Crystal  Symmetry  Case  Method  Remark  Result
bilayer of PtSSe (S-Pt-Se from the bottom) sliding from AbC AbC to AbC BcA stacking  -  site letters run upward through the stack, cations lowercase and anions uppercase  rev-vdW-DF2  not checked against measurements  lattice parameter fixed to that of the isolated monolayer 3.628 Å; change in electrostatic potential difference across the slab (vacuum above minus vacuum below) 106.3 mV; switchable P_2D (half the absolute change in vertical dipole per area) 0.470 pC/m
wurtzite InN  P63mc  B on In's site, charge +1, 1 unpaired electron, B relaxed off the site  GGA-PBEsol  from a small supercell, whose images affect the defect strongly  d(B–N) for the 3 closest N neighboring B or its starting site 1.54 Å; 4th shortest B···N contact distance among N atoms adjacent to B or to its initial position 3.12 Å
magnesium and hafnium co-doped Al₀.₇₅Sc₀.₂₅N, rocksalt phase, at 2.08% and 2.08% of the cation sites, respectively  -  fully relaxed Al₃₄Sc₁₂HfMgN₄₈ supercell, one special quasi-random structure  HSE06 on r2SCAN+rVV10 geometries  this method missed its lab check  calculated E_gap (counting any defect levels) 2.79 eV
an O vacancy in amorphous In-Ga-Zn oxide (In:Ga:Zn = 2:1:1)  -  171-atom sample no. 4  DD-PBE0 + transition-state theory with r2SCAN prefactors  a learned potential made the glass; not checked against measurements; corrected for the glass's own relaxation  trap-limited defect diffusivity at 100 °C as log10(D in cm²/s), E_F at the CBM, trapping in charge state 0 -16.5; trap-limited defect diffusivity at 200 °C as log10(D in cm²/s), E_F at the CBM, trapping in charge state 0 -13.4; trap-limited defect diffusivity at 300 °C as log10(D in cm²/s), E_F at the CBM, trapping in charge state 0 -11.5; trap-limited defect diffusivity at 400 °C as log10(D in cm²/s), E_F at the CBM, trapping in charge state 0 -10.1
amorphous In-Ga-Zn oxide (In:Ga:Zn = 2:1:2)  -  O atom (bonded to 2 In and 1 Zn; 3.13 Å from the defect) at an O vacancy (charge 0; the missing O was bonded to 3 In and 1 Zn; nearest metals In at 1.7 Å, Zn at 1.8 Å, In at 2.1 Å, In at 2.6 Å and Zn at 3.5 Å)  HSE06 on r2SCAN geometries  such values missed their lab check; a learned potential made the glass  NQCC C_Q for ¹⁷O 3.37 MHz
amorphous In₂O₃ (a-In₂O₃)  -  O atom (bonded to 4 In; 3.52 Å from the defect) at an O vacancy holding one H (charge +1; as H on metal; the missing O was bonded to 4 In; nearest metals In at 2.0 Å, In at 2.4 Å, In at 2.5 Å, In at 2.6 Å and In at 3.4 Å)  HSE06 on r2SCAN geometries  such values missed their lab check; a learned potential made the glass  NQCC C_Q for ¹⁷O -1.35 MHz
RuCp2 adsorbed on bare TiN(111), ending in Ti  -  molecularly adsorbed at 1.08 per nm²  r2SCAN+rVV10  partly dissociated, with a bond stretched by over 18%; may include a change of the slab's magnetic state; the slab's magnetism is unchecked; the slab's magnetism is probably much exaggerated; at best metastable, as a reacted form is lower in r2SCAN+rVV10  molecular deformation energy on adsorption 9.28 eV
the reaction HI* → H* + I* on Ru(0001) precovered with 9.8 CO per nm²  -  1.02 nm² cell  harmonic transition-state theory on RPBE//rev-vdW-DF2  the saddle is mainly another motion than the bond's breaking; the reactant is unbound in this method, so this means little  log10 of the forward rate constant in s⁻¹ at 200 °C 12.1; log10 of the forward rate constant in s⁻¹ at 300 °C 12.3; log10 of the forward rate constant in s⁻¹ at 400 °C 12.4
interstitial N at the Σ5 (310)[001] symmetric tilt grain boundary in θ-CuAl2  -  2.2 solute atoms per nm²  PBEsol + Landauer transport  the same calculation in r2SCAN missed its lab check on pure metals' clean boundaries; may include another fault beside the boundary; may not be converged  RA_doped − RA_clean 0.364 fΩ m²; resistance-area product 0.811 fΩ m²; ⟨R⟩, average electron reflection probability 43.7 %; ballistic Landauer conductance per unit area 0.5386 ×10¹⁵ S/m²
low-cristobalite SiO₂(101) carrying 4.9 non-geminal silanols per nm², with 2.5 HF per nm² added  -  one impact of a neutral 25 eV Ar atom, normal impact, in-plane distance from the aim point 1.30 Å for O (depth 1.1 Å) and 0.26 Å for Si (depth 2.1 Å), sample at 0 K, depths referenced to the topmost host atom, negative outward  r2SCAN molecular dynamics  one trajectory, not a mean  projectile kinetic energy E_k at time 1.2 fs 25.01 eV; projectile kinetic energy E_k at time 7.1 fs 24.95 eV; projectile kinetic energy E_k at time 13 fs 24.81 eV; projectile kinetic energy E_k at time 18.9 fs 24.56 eV; projectile kinetic energy E_k at time 24.9 fs 23.90 eV; projectile kinetic energy E_k at time 30.9 fs 20.54 eV
decomposition of chemisorbed or physisorbed SiHF₂ to surface-bound SiHF and F on Si/Ti-terminated Ti₅Si₃(0001)  -  -  optB88-vdW//rev-vdW-DF2  not checked against measurements; the program warned about an electronic state  ΔE of reaction with adsorbates at infinite separation -0.84 eV
ZnO  -  Si_Zn-N_O pair, charge +1, Cs symmetry, local vibrational mode: the 2nd highest of 10  PBEsol at r2SCAN's lattice  its lab check passed, but had no case like this  ω_harm 746 cm^-1